Simulation summary

Within r2SCAN, the point defect S_O in TlWOBr4 (P-1) (1 in 4) is found to have a D(E) averaged from about 0.4 eV below to about 0.4 eV above E_F of 0.456 states/eV per atom.

Within LDA, Mn2AgSnSe4 (I-42m) is found to have a D(E) averaged from about 0.4 eV below to about 0.4 eV above E_F of 0.331 states/eV per atom and a maximum site-projected spin moment of 4.270 Bohr magnetons.

Within r2SCAN+SOC, TaAg4 (I4/m) is found to have a D(E) averaged from about 0.4 eV below to about 0.4 eV above E_F of 0.669 states/eV per atom.

The point defect v_Sb^{0} in SnPt5Sb (P4/mmm) (28-atom cell) was studied in r2SCAN (remark: doubtful: the average over energy may be far from the value at the Fermi level itself, and can even change the other way), where its D(E) averaged from about 0.4 eV below to about 0.4 eV above E_F equals 0.362 states/eV per atom.

Within PBEsol, BiHfSr2O6 (C2/m) (remark: doubtful: the average over energy may be far from the value at the Fermi level itself, and can even change the other way) is found to have a D(E) averaged from about 0.4 eV below to about 0.4 eV above E_F of 0.209 states/eV per atom.

MnCrVTi (P4mm) was studied in r2SCAN, where its D(E) averaged from about 0.4 eV below to about 0.4 eV above E_F equals 1.105 states/eV per atom.

The point defect v_Sn^{0} (10-fold site) in Sn3Yb5 (I4/mcm) (32-atom cell) was studied in r2SCAN+D3(BJ) (remark: doubtful), where its D(E) averaged from about 0.4 eV below to about 0.4 eV above E_F equals 9.167 states/eV per atom.

Within SOGGA, the point defect O_i^{0} in Ag4PdSr (P-6m2) (36-atom cell) (remark: doubtful) is found to have a D(E) averaged from about 0.4 eV below to about 0.4 eV above E_F of 0.267 states/eV per atom.